trigonal CdHgSSe (P3m1) was studied in PET-OMAD-S (machine-learned potential), where its bulk modulus equals 53 GPa.
the TiP-type zirconium monoarsenide (11-20) surface (P6_3/mmc) (5.7 Å film) was studied in r2SCAN, where its electron work function equals 3.95 eV.
the tetragonal ordered PbS0.2Se0.8 (110) surface (I4/mmm) (6.1 Å film) was studied in PBEsol, where its ionization energy equals 4.40 eV.
Within r2SCAN, the ThCr2Si2-type As2BaRh2 (101) surface (11.5 Å film) is found to have an electron work function of 4.06 eV.
The (11-20) surface of ScHgGaO4 (R3m) (8.3 Å film) was studied in LDA, where its electron affinity equals 4.91 eV.
Within r²SCAN+D3(BJ), niobium-site tantalum (site 1 of 2) in orthorhombic MoNb2S8W (Pmm2) (1 in 8) is found to have an a of 3.259 Å, a b lattice parameter of 12.18 Å, a c of 5.649 Å, a ⟨dNN⟩ (dopant site, 6-fold coordination) of 2.443 Å and a change in cell volume per atom of 0.008 %.
the tetragonal Ge3LaRh (100) surface (I4mm) (4.4 Å film) was studied in r²SCAN+rVV10, where its electron work function equals 4.28 eV.
Within PBE, a film with its surfaces parallel to the (001) planes of metallic silver (about 8 Å thick) is found to have an electronic density of states near the Fermi level (within about 0.2 eV) of 0.284 states/eV per atom.
the monoclinic AgAl3Cu4Pt2 (010) surface (Cm) (4.2 Å film) was studied in PBE, where its average nearest-neighbor distance equals 2.499 Å, its height difference between the highest and lowest nuclei in the film equals 2.577 Å and its minimum nearest-neighbour distance equals 2.448 Å.
Ga3As2Sb (Imm2) was studied in SevenNet-0 (machine-learned potential), where its volume per atom equals 25.6 Å3/atom.
A 2D sheet of r-boron nitride (4 layers) was studied in rev-vdW-DF2 (remark: doubtful), where its electron affinity equals 1.58 eV. Experiment gives BN (cubic, F-43m) an electron affinity of -0.3 eV.
the tetragonal ordered Ge0.5Si0.5O2 (110) surface (I4_1md) (6.5 Å film) was studied in PBE, where its calculated Eg equals 3.06 eV.
trigonal Ge2Si3Sn (P3m1) was studied in revTPSS (remark: doubtful: the gap is so narrow that the bands may be inverted), where its CBM effective mass equals 0.29 m_0.
Within PET-OMat-S (machine-learned potential), zinc-site aluminum in trigonal CaSb2Zn2 (P-3m1) (1 in 12) is found to have a substitutional energy of 0.27 eV.
Within PBEsol, the ε-dititanium nitride (001) surface (7.5 Å film) is found to have an electronic density of states near the Fermi level (within about 0.2 eV) of 0.936 states/eV per atom.
Within r2SCAN, cadmium-site indium in B1 cadmium monoxide (25% In) is found to have an electronic density of states near the Fermi level (within about 0.4 eV) of 0.115 states/eV per atom.